Simulation summary

## one N atom replacing one O atom in amorphous In-Ga oxide (In:Ga atomic ratio 1:2), O site originally coordinated by two Ga at 1.84 and 1.88 Å and one In at 2.17 Å
DD-PBE0 results
remark: a learned potential made the glass; not checked against measurements, and a related check on crystals missed; one site in one model
ΔE_rxn of O vacancy filling (½N2 reference, charge 0 → -1, E_F = E_C, negative when favored): -0.90 eV
ΔE_rxn of O vacancy filling (½N2 reference, charge +2 → -1, E_F = E_C, negative when favored): -0.36 eV

## one F atom replacing one O atom in amorphous Ga-Zn oxide (Ga:Zn atomic ratio 2:1), O site originally coordinated by two Ga at 1.80 and 1.84 Å and one Zn at 2.13 Å
HISS results
remark: a learned potential made the glass; not checked against measurements; one site in one model
ΔE_rxn of O vacancy filling (½F2 reference, charge 0 → +1, E_F = E_C, negative when favored): -3.34 eV
ΔE_rxn of O vacancy filling (½F2 reference, charge +2 → +1, E_F = E_C, negative when favored): -5.00 eV

## single F-for-O substitution in an amorphous oxide with cation composition In:Ga:Zn = 3:1:1, at an O site with original In–O bond lengths of 2.06, 2.06 and 2.17 Å
HSE06 results
remark: a learned potential made the glass; not checked against measurements; one site in one model
ΔE_rxn of O vacancy filling (½F2 reference, charge 0 → +1, E_F = E_C, negative when favored): -3.89 eV
ΔE_rxn of O vacancy filling (½F2 reference, charge +2 → +1, E_F = E_C, negative when favored): -4.44 eV

## N_O in a-InGaZnO4, four-coordinate oxygen site, bonds of 2.06, 2.21 and 2.24 Å to In and 2.16 Å to Zn before the defect is introduced
HSE06 results
remark: a learned potential made the glass; not checked against measurements, and a related check on crystals missed; one site in one model; includes a lasting rearrangement of the glass
ΔE_rxn of O vacancy filling (½N2 reference, charge 0 → -1, E_F = E_C, negative when favored): 0.61 eV
ΔE_rxn of O vacancy filling (½N2 reference, charge +2 → -1, E_F = E_C, negative when favored): -0.42 eV